DFT results

formula, symmetry, method, ΔH_f [eV atom⁻¹]
H6Li2N2Te, "C2/m, no. 12", vdW-DF3-opt2, -0.52